Simulation summary

Task: estimate the DFT-PBEsol result for monolayer Al₂SeTe₂ in the α-In₂Se₃ structure with atomic sequence Te–Al–Se–Al–Te from bottom to top (in a form that is polar, but stacked as AbBaC, on its own relaxed lattice) (remark: not checked against measurements; the gap closes away from the polar form, so it's sensitive to the k-mesh).
Answer: total-energy difference E − E(polar) 18.13 meV per 5-atom cell

Q: What does DFT-PBEsol give for an α-In₂Se₃-type monolayer of GaInTe₃ (Te-Ga-Te-In-Te from the bottom) (the polar form is the one with its fourfold metal below, in a form with sixfold metals and the middle anion centred (AbCaB), on its own relaxed lattice) (remark: not checked against measurements; the gap closes away from the polar form, so it's sensitive to the k-mesh)?
A: The total-energy difference E − E(polar) is 233.72 meV per 5-atom cell.

Task: estimate the DFT (LDA) result for an α-In2Se3-type monolayer of Al2O3 (in a form that is polar, but stacked as AbBaC, on the polar form's lattice) (remark: not checked against measurements).
Answer: total-energy difference E − E(polar) 6.89 meV per 5-atom cell

Q: What does DFT-r2SCAN give for an α-In₂Se₃-type Ga₂SSe₂ monolayer ordered S-Ga-Se-Ga-Se upward (the polar form is the one with its fourfold metal below, in a form with sixfold metals and the middle anion centred (AbCaB), on the polar form's lattice) (remark: not checked against measurements)?
A: The total-energy difference E − E(polar) is 452.76 meV per 5-atom cell.